Calculated properties

Calculations on Sn4CdSTe4 [R3m] with GGA-PBEsol yield a mass per unit volume of 6.564 g/cm^3, a nearest-neighbor distance averaged over all atoms of 3.022 Å, a unit-cell edge length a of 4.355 Å, a cell length c of 52.21 Å and an average nearest-neighbor distance at the 6-coordinate Sn site of 3.073 Å.
Calculations on SnSe2 [No. 194] with r²SCAN+D3(BJ) yield a mass per unit volume of 6.151 g/cm^3, a nearest-neighbor distance averaged over all atoms of 2.779 Å, a unit-cell edge length a of 3.796 Å, a cell length c of 11.97 Å and a minimum nearest-neighbour distance for Sn of 2.779 Å. Experimentally, SnSe2 (trigonal, P-3m1) has a density of 6.01 g/cm³.
With r²SCAN, we obtain for ZnCd2Al3Bi3S3 [No. 8] a mass per unit volume of 5.475 g/cm^3, a nearest-neighbor distance averaged over all atoms of 2.469 Å, a unit-cell edge length a of 7.461 Å, a cell length b of 12.95 Å, a cell length c of 7.305 Å and an angle β between the conventional lattice vectors a and c of 109.9 deg.
With r²SCAN, we obtain for Hf2WSb [P4/mmm] a mass per unit volume of 13.89 g/cm^3, a nearest-neighbor distance averaged over all atoms of 2.952 Å, a unit-cell edge length a of 3.589 Å, a cell length c of 6.149 Å and an average nearest-neighbor distance at the 10-coordinate W site of 2.964 Å.
Calculations on CdHgS2 [No. 115] (2/2 SL) with r²SCAN yield a mass per unit volume of 6.090 g/cm^3, a nearest-neighbor distance averaged over all atoms of 2.552 Å, a unit-cell edge length a of 4.178 Å, a cell length c of 11.78 Å, an average nearest-neighbor distance around Cd (CN = 4) of 2.546 Å and an average nearest-neighbor distance around Hg (CN = 4) of 2.566 Å.
With r²SCAN, we obtain for CuCdZnO3 [P-3m1] a mass per unit volume of 7.527 g/cm^3, a nearest-neighbor distance averaged over all atoms of 2.169 Å, a unit-cell edge length a of 3.104 Å, a cell length c of 15.30 Å and an average nearest-neighbor distance at the 6-coordinate Cu site of 2.136 Å.
With r²SCAN, we obtain for In2Al5P3As4 [R3m] a mass per unit volume of 3.849 g/cm^3, a nearest-neighbor distance averaged over all atoms of 2.444 Å, a unit-cell edge length a of 4.040 Å and an average nearest-neighbor distance at the 4-coordinate Al site of 2.453 Å.
With r²SCAN, we obtain for FrAu3S2 [No. 164] a mass per unit volume of 7.870 g/cm^3, a nearest-neighbor distance averaged over all atoms of 2.584 Å, a unit-cell edge length a of 6.389 Å, a cell length c of 5.240 Å and an average nearest-neighbor distance at the 2-coordinate Au site of 2.325 Å.
With GGA-PBEsol, we obtain for V3NbN4 [No. 25] a mass per unit volume of 6.986 g/cm^3, a nearest-neighbor distance averaged over all atoms of 2.061 Å, a unit-cell edge length a of 2.780 Å, a cell length b of 5.370 Å, a cell length c of 4.804 Å and an average nearest-neighbor distance at the 6-coordinate V site of 2.075 Å.
With r²SCAN, we obtain for Ga4NPSbAs [No. 82] a mass per unit volume of 5.458 g/cm^3, a nearest-neighbor distance averaged over all atoms of 2.182 Å, a unit-cell edge length a of 5.464 Å, a cell length c of 10.61 Å and an average Ga-site bond length (first coordination sphere) of 2.001 Å.
With GGA-PBEsol, we obtain for AuGe [No. 194] a mass per unit volume of 11.61 g/cm^3, a nearest-neighbor distance averaged over all atoms of 2.698 Å, a unit-cell edge length a of 4.010 Å and an average nearest-neighbor distance at the 6-coordinate Ge site of 2.698 Å.
Calculations on VMnIrPt [Pmmm] with GGA-PBEsol (remark: doubtful) yield a mass per unit volume of 15.45 g/cm^3, a nearest-neighbor distance averaged over all atoms of 2.635 Å, a unit-cell edge length a of 3.701 Å, a cell length b of 3.752 Å, a cell length c of 3.816 Å and an average nearest-neighbor distance at the 12-coordinate Mn site of 2.656 Å.
With r²SCAN, we obtain for GaB3AsBi3 [No. 8] a mass per unit volume of 7.911 g/cm^3, a nearest-neighbor distance averaged over all atoms of 2.254 Å, a unit-cell edge length a of 7.863 Å, a cell length b of 7.820 Å, a cell length c of 6.695 Å and an angle β between the conventional lattice vectors a and c of 124.9 deg.
With HSE, we obtain for Cd6Se3TeS2 [No. 157] a mass per unit volume of 5.317 g/cm^3, a nearest-neighbor distance averaged over all atoms of 2.615 Å, a unit-cell edge length a of 7.505 Å, a cell length c of 7.064 Å, an average nearest-neighbor distance around Te (CN = 4) of 2.829 Å and an average nearest-neighbor distance around S (CN = 4) of 2.560 Å.
Calculations on PbGe3 [R-3m] with r²SCAN yield a mass per unit volume of 6.478 g/cm^3, a nearest-neighbor distance averaged over all atoms of 2.513 Å, a unit-cell edge length a of 4.239 Å, a cell length c of 42.01 Å and an average nearest-neighbor distance at the 4-coordinate Pb site of 2.745 Å.
Calculations on Cu3HgAl8 [No. 221] with r²SCAN yield a mass per unit volume of 5.022 g/cm^3, a nearest-neighbor distance averaged over all atoms of 2.511 Å, a unit-cell edge length a of 5.855 Å, an average nearest-neighbor distance around Hg (CN = 8) of 2.654 Å and an average nearest-neighbor distance around Cu (CN = 8) of 2.498 Å.